Calculations on interstitial argon in paratellurite (TeO2) with r2SCAN (remark: this charge state isn't settled) yield a distance from the Ar atom to its nearest neighbour, O (charge 0) of 2.55 Å.